Computed values

With DFT-r2SCAN, we obtain for the (110) surface of HfGe2 (space group Cmcm) (3.7 Å film) a mean distance to the nearest neighbour of 2.591 Å, a distance between the film's outermost nuclei of 1.919 Å and a shortest distance between two atoms of 2.582 Å. With OFR2, we obtain for the (001) face of CrW (space group Imma) (17.0 Å film) (remark: doubtful: it includes the strain energy of another functional's geometry) a surface energy of 3.3 J/m2. With DFT-r2SCAN, we obtain for the (100) face of VBa<sub>2</sub>S<sub>4</sub> (space group I4/mmm) (11.5 Å film) a net moment of 0.1 μB/atom. Calculations on the (100) face of PdCs<sub>2</sub>S<sub>2</sub> (space group Cmc2<sub>1</sub>) (3.7 Å film) with DFT-r2SCAN yield a surface energy of 0.5 J/m2. Calculations on the (100) face of AlSc<sub>2</sub>Y<sub>2</sub>N<sub>5</sub> (space group C2/m) (4.7 Å film) with r2SCAN+SOC yield a surface energy of 3.1 J/m2. With DFT-HSE06, we obtain for a substitutional Al impurity at the Ga site (Al<sub>Ga</sub>) (site 1 of 2) in Ga<sub>3</sub>AgSr<sub>2</sub> (space group Fmmm) (1 in 18) a substitution energy of 0.4 eV. Calculations on a substitutional Sn impurity at the Bi site (Sn<sub>Bi</sub>) in Bi<sub>2</sub>Ba<sub>2</sub>O<sub>2</sub>Se<sub>3</sub> (space group C2/m) (1 in 6) with DFT-PBEsol (remark: doubtful) yield a net spin moment of the cell of 0.123 μB and a largest spin moment on one atom of 0.012 μB. With MACE-MPA-0 (machine-learned potential), we obtain for Zn<sub>2</sub>Pd<sub>3</sub>O<sub>8</sub> (space group C2/m) a bulk modulus of 123 GPa. Calculations on the (0001) face of Al<sub>4</sub>Co<sub>3</sub> (space group R-3m) (19.2 Å film) with DFT-HSE06 yield a calculated band gap of 0.0 eV. With DFT-PBEsol, we obtain for a neutral Y vacancy defect (Vac<sub>Y</sub>) in AlMnYS<sub>4</sub> (space group Imma) (28-atom cell) (remark: not the ground state) a mean outward shift of the defect site's first shell of neighbours of -0.106 Å and a largest shift of a host atom of 0.287 Å. With MVS, we obtain for the (100) face of NiMgSi (space group P4/nmm) (7.7 Å film) a density of states within about 0.2 eV of the Fermi level of 0.478 states/eV per atom. With DFT (LDA), we obtain for Bi substituting for Se in 1T-VSe2 (space group P-3m1) (1 in 18) (remark: doubtful: the cells may differ in a second way, such as a distortion that only some of them made, so their differences needn't come from the stated change) a density of states within about 0.4 eV of the Fermi level of 0.720 states/eV per atom, a spin polarisation near the Fermi level of 12.86 %, a net spin moment of the cell of 6.823 μB and a largest spin moment on one atom of 1.089 μB. With DFT-HSE06, we obtain for a substitutional Zr impurity at the Ti site (Zr<sub>Ti</sub>) (site 1 of 2) in AlTi<sub>2</sub>C (space group R3m) (1 in 14) a density of states within about 0.4 eV of the Fermi level of 0.283 states/eV per atom. With r2SCAN+rVV10, we obtain for WMoGeSi3 (space group P4mm) a density of states within about 0.4 eV of the Fermi level of 0.117 states/eV per atom. Calculations on a substitutional Zn impurity at the Cu site (Zn<sub>Cu</sub>) in Cu<sub>2</sub>NiBa (space group R-3m) (1 in 16) with DFT-PBEsol yield a substitution energy of -0.4 eV. With r2SCAN+rVV10, we obtain for a neutral Ni vacancy defect (Vac<sub>Ni</sub>) (site 2 of 3) in Ni<sub>4</sub>MnCa<sub>2</sub>As<sub>3</sub> (space group P-4m2) (30-atom cell) (remark: not the ground state) a density of states within about 0.4 eV of the Fermi level of 0.574 states/eV per atom, a spin polarisation near the Fermi level of 2.44 %, a net spin moment of the cell of 12.19 μB and a largest spin moment on one atom of 3.887 μB.